First-principles data

## reduced-density amorphous InGaZnO4 (ρ = 5.24 g cm⁻³), O atom (bonded to 2 Ga and 2 Zn; to 2 Ga and 1 Zn without the defect; 2.75 Å from the defect) at an O vacancy holding two H (charge +2; as one H on metal and a hydroxyl; the missing O was bonded to 2 In and 2 Zn; nearest metals In at 2.0 Å, In at 2.2 Å, Zn at 2.2 Å, Zn at 2.3 Å and Ga at 3.4 Å)
LAK on r2SCAN geometries results
remark: such values missed their lab check; a learned potential made the glass
quadrupole coupling C_Q of ¹⁷O: 3.20 MHz